Crystal  Space group  Case  Theory  Result
cubic Ge$_{3}$N$_{4}$  I-43d  tin incorporated on the germanium sublattice, on 1 of 12 sublattice sites  DFT (PBE)  lattice constant a 6.952 Å; mean distance from the doped site to its 4 nearest neighbours 2.036 Å; change in volume per atom 2.379 %
rhombohedral CdZnSe$_{2}$  R3m  -  DFT (PBE)  lattice constant a 4.208 Å; lattice constant c 20.79 Å; density 5.247 g/cm³; mean distance to the nearest neighbour 2.533 Å; mean distance from Cd to its 4 nearest neighbours 2.647 Å
BiSb$_{3}$SeTe$_{5}$  -  ultrathin sheet  DFT (PBEsol)  electron affinity 4.42 eV
CrOBr  -  ultrathin sheet  DFT (PBEsol)  electron affinity 4.68 eV